PBEsol predicts that a (110)-oriented PbBi surface [P4/mmm, tetragonal] (5.0 Å slab) (remark: doubtful: it includes the strain energy of another functional's geometry) has a surface energy σ of 0.37 J m-2.
PET-OMAD-S+D3(BJ) (machine-learned potential) gives a (11-20)-oriented Mg3SSeTe surface [P3m1, trigonal] (6.4 Å slab) a surface energy σ of 0.64 J m-2.
PBE+D3(BJ) gives the (11-20) surface of wurtzite CuCl [P63mc] (5.7 Å film) (remark: doubtful: it includes the strain energy of another functional's geometry) a surface energy σ of 0.14 J m-2.
PBE gives the (001) surface of Lu2In3N5 [Immm] (8.3 Å film) a surface energy σ of 1.81 J m-2.
PBE gives the (11-20) surface of Nb2CN [P3m1] (4.9 Å film) (remark: doubtful: it includes the strain energy of another functional's geometry) a surface energy σ of 1.38 J m-2.
MACE-MPA-0 (machine-learned potential) predicts that a (110)-oriented MnFe2Ni3 surface [Pmmm, orthorhombic] (8.1 Å slab) has a surface energy σ of 2.12 J m-2.
SevenNet-l3i5 (machine-learned potential) gives the (110) surface of WGeSi [I4mm] (4.6 Å film) a surface energy σ of 1.11 J m-2.
PBEsol gives a (11-20)-oriented tantalum phosphide surface [P-6m2, hexagonal] (9.9 Å slab) a surface energy σ of 2.88 J m-2.